Computed values

HISS run on La6GeSe5 in C2/m, (010) surface, 6.4 Å film (remark: doubtful) finished: WF = 2.27 eV